ErNbO4 (C2/c): theory against experiment

Static dielectric constant: calculated: r2SCAN meta-GGA 19.4 | measured: 16.6 (ceramic, at microwave frequency)